First-principles data

Crystal	Space group	Theory	Direct absorption edge (α = 1 μm⁻¹) [eV]	Calculated E_onset − Eg [eV]	Direct absorption edge (α = 10 μm⁻¹) [eV]	Optical absorption coefficient for vertical transitions at a wavelength of 589 nm [per μm]	Ideal solar cell efficiency η (thickness L = 0.5 μm, direct absorption) [%]
magnesium mercury bromide MgHgBr4	R-3m	r²SCAN+rVV10 shifted to the HSE06 gap	3.77	0.52	4.14	0.00	0.6
Zn2FeSbO6	P21/m	r²SCAN+U shifted to the HSE06 gap	3.77	0.35	3.99	0.00	0.4
AlCs2HF4	P4/mmm	r²SCAN shifted to the HSE06 gap	6.32	0.75	7.71	0.00	0.0
TlZnAsO4	P21	r²SCAN shifted to the HSE06 gap	4.74	0.12	4.91	0.00	0.0
PuBa2O3N	Immm	r²SCAN shifted to the HSE06 gap	3.02	0.24	4.18	0.00	3.8
rubidium potassium thallium iodide Rb3KTl2I6	C2/m	r²SCAN shifted to the HSE06 gap+SOC	3.83	0.02	4.03	0.00	0.2
C6H5F	P43212	r²SCAN+rVV10 shifted to the HSE06 gap	5.39	0.04	5.41	0.00	0.0
strontium chromium fluoride SrCrF5	C2/c	r²SCAN+U shifted to the HSE06 gap	6.86	1.79	8.45	0.00	0.0
calcium lead chloride CaPb2Cl6	P42/mnm	r²SCAN shifted to the HSE06 gap+SOC	3.93	0.15	4.18	0.00	0.0
cesium hafnium bromide CsHf2Br9	P2/c	r²SCAN+rVV10 shifted to the HSE06 gap	4.30	0.18	4.46	0.00	0.0
NaB3H8	Pmmn	r²SCAN+rVV10 shifted to the HSE06 gap	6.75	0.64	7.88	0.00	0.0
K2TlNbO4	Fmm2	r²SCAN shifted to the HSE06 gap	4.44	0.51	4.45	0.00	0.0